When Ge3Si7 (space group Cm) (+4.5% shear strain between [001] and [010]) is calculated with DFT-PBE, the calculated energy gap is 0.22 eV. When Si0.70Ge0.30 (alloy, amorphous) is measured, the optical gap is 1.5 eV (film, hydrogenated amorphous alloy).

We ran HSE06@PBE on a sheet of WSSe (+1.6% biaxial strain in its plane) (remark: doubtful) and found that its electron affinity χ is 4.07 eV.